Simulation summary

Calculations on a Zn atom (bonded to 4 O; 2.68 Å from the defect) at an O vacancy (charge +2; the missing O was bonded to 3 In and 1 Zn; nearest metals In at 2.2 Å, In at 2.3 Å, In at 2.6 Å, Zn at 2.7 Å and Ga at 3.1 Å) in amorphous InGaZnO4 (cooled at 3 K/ps) with r2SCAN (remark: such values missed their lab check; a learned potential made the glass) yield a ⁶⁷Zn NQCC (C_Q) of -18.7 MHz and a quadrupolar asymmetry parameter η$_{Q}$ of 0.88.